Calculated properties

Compound & Space group & Functional & Remark & Intrinsic a-axis thermopower at 900 K [μV K⁻¹] & Intrinsic Seebeck coefficient along the c axis at 900 K [μV K⁻¹] \\
\hline
tetragonal Au1 Na3 O2 & P4₂/mnm & r²SCAN + SOC & The holes are so heavy that they may hop rather than move in bands, which the calculation assumes & -1065 & -1149 \\